DFT results

Q: What does r2SCAN+U give for AcCoO₃ (Imma, #74)?
A: The largest atomic moment is 2.03 μB, the magnetisation is 0.39 T, the size of the spin polarisation at Fermi level is 100 % and the lead of parallel spins over the best other order is 62 meV per magnetic atom.